Al<sub>3</sub>Cu<sub>2</sub>Hf<sub>2</sub>PdZr (#38) / r2SCAN / Re ε<sub>r</sub> at 633 nm wavelength 2.0 / imaginary part of the dielectric constant at a wavelength of 633 nm 20
CuFe<sub>4</sub>Zn<sub>4</sub> (#139) / r2SCAN / Fe 3d orbital occupancy per atom 6.8 / occupied Fe 3d band center relative to the Fermi level -2.65 eV / Cu 3d orbital occupancy per atom 9.8 / occupied Cu 3d band center relative to the Fermi level -3.34 eV / Zn 3d orbital occupancy per atom 10 / occupied Zn 3d band center relative to the Fermi level -7.61 eV
Zr3Ti2 (C2/c) / r2SCAN / calculated band gap E<sub>g</sub> 0.00 eV
As<sub>3</sub>Ba<sub>2</sub>Pt<sub>4</sub>Zn (#115) / r2SCAN / mean Bader effective charge Q<sub>B</sub> of Ba 1.31 e / mean Bader effective charge Q<sub>B</sub> of Pt -0.71 e / mean Bader effective charge Q<sub>B</sub> of Zn 0.45 e / mean Bader effective charge Q<sub>B</sub> of As -0.07 e
C<sub>18</sub>H<sub>20</sub>CuN<sub>6</sub>O<sub>8</sub> (#2) / r²SCAN+rVV10 / volume 8.7 Å3/atom
AlLi<sub>4</sub>O<sub>8</sub>Rh<sub>3</sub> (#166) / r2SCAN / average Bader volume of Li 3.0 Å³ / average Bader volume of Al 3.2 Å³ / average Bader volume of Rh 11.6 Å³ / average Bader volume of O 11.9 Å³
C16H12K2O6 (P21/c) / r²SCAN+rVV10 shifted to the HSE06 gap / photon energy at which the direct absorption coefficient reaches 1 μm⁻¹ 4.71 eV / calculated absorption onset energy minus bandgap 0.00 eV / photon energy at which the direct absorption coefficient reaches 10 μm⁻¹ 4.72 eV / absorption coefficient at 589 nm from direct transitions 0.00 per μm / ideal solar cell efficiency for a 0.5 μm thick absorber with direct absorption only 0.0 %
S<sub>8</sub>Ti<sub>5</sub> (#12) / r2SCAN / mean Bader effective charge Q<sub>B</sub> of Ti 1.73 e / mean Bader effective charge Q<sub>B</sub> of S -1.08 e
SrPdAgZn (R3m) / r2SCAN / absorption cross section per particle volume (C<sub>abs</sub>/V) for a small sphere immersed in water, 400 to 700 nm 34 μm²/μm³ / absorption cross section per particle volume (C<sub>abs</sub>/V) for a small sphere immersed in water, 700 to 1350 nm 6.4 μm²/μm³
Ge<sub>2</sub>Mo<sub>5</sub>Ti (#115) / r2SCAN / volume 15.0 Å3/atom
As<sub>4</sub>Fe<sub>2</sub>HfPd<sub>2</sub>Zr<sub>2</sub> (#6) / r2SCAN / mean Bader effective charge Q<sub>B</sub> of Hf 1.70 e / mean Bader effective charge Q<sub>B</sub> of Zr 1.60 e / mean Bader effective charge Q<sub>B</sub> of Fe 0.12 e / mean Bader effective charge Q<sub>B</sub> of Pd -0.51 e / mean Bader effective charge Q<sub>B</sub> of As -1.03 e
Pt<sub>3</sub>RhV<sub>12</sub> (#47) / r2SCAN / V 3d orbital occupancy per atom 3.9 / occupied V 3d band center relative to the Fermi level -1.87 eV / Rh 4d orbital occupancy per atom 8.2 / occupied Rh 4d band center relative to the Fermi level -3.75 eV / Pt 5d orbital occupancy per atom 8.7 / occupied Pt 5d band center relative to the Fermi level -4.93 eV